Calculated properties

We ran r²SCAN ΔSCF on r²SCAN+rVV10 geometries on a surface Rh atom (bonded to 9 Rh, and to N of the adsorbate; 0.1 Å above the adsorbate-free surface's top heavy atom) beside intact adsorbed HNEtMe on adsorbate-free Rh(111) (coverage 1.01 per nm²) (remark: its lab check passed, but had no case like this) and found that its Rh 3d5/2 binding energy (referenced to the Fermi level, calibrated to one measured line) is 307.15 eV, its E$_{B}$(Rh 3d5/2) − E$_{B}$(substrate Rh 3d5/2) is -0.07 eV, its Rh 3d5/2 initial-state shift vs. the substrate line is -0.23 eV and its Rh 3d5/2 XPS shift due to final-state effects, measured from the substrate's own peak is 0.16 eV.